Computed values

crystal, symmetry, case, theory, mean in-plane tensile surface stress [N/m]
PdSiS3(0 0 1), C2/m, "outermost layer S, subsurface Si", r2SCAN+rVV10, 0.1
WBe12(1 1 0), I4/mmm, "outermost layer half a layer of Be, subsurface 2 Be and 2 Be", r2SCAN, 2.3